Calculated properties

Compound  Space group  System  Method  Remark  Result
La$_6$AgIn$_5$  -  (010)-oriented film, about 8 Å thick ({110} on the underlying cubic axes), with Al for the outermost In  r2SCAN meta-GGA  -  density of electronic states g(E) within roughly 0.2 eV on either side of the Fermi level 0.962 states/eV per atom
CaPt4Au8  C2/m  -  r2SCAN meta-GGA  -  a 10.81 Å; length of lattice vector b 9.256 Å; c lattice constant 5.585 Å
BaRu2Ge2  Fddd  (100) surface, 9.5 Å film  MACE-MPA-0 (machine-learned potential)  -  surface energy σ 1.18 J/m^2
Mn2ZrWO8  Cmmm  -  MACE-MPA-0 (machine-learned potential)  not the ground state  volume 12.1 Å^3/atom
Cu$_9$Zn$_2$Ge  P4/mmm  neutral Cu-site vacancy (site 3 of 4), 48-atom cell, from the pure elements  MACE-MPA-0 (machine-learned potential)  -  E$_{form}$ 0.97 eV
Mg$_2$Y$_2$AgAu$_3$  I4mm  -  r2SCAN meta-GGA  -  compression modulus 79 GPa
Y$_5$S$_7$  C2/m  P incorporated on the S sublattice (site 2 of 4), 1 in 21  r2SCAN+rVV10  -  density of electronic states g(E) within roughly 0.4 eV on either side of the Fermi level 0.124 states/eV per atom
Ga$_7$PSb$_6$  P1  neutral Sb-site vacancy (site 1 of 6), 28-atom cell, from the pure elements  r2SCAN meta-GGA  -  E$_{form}$ 3.12 eV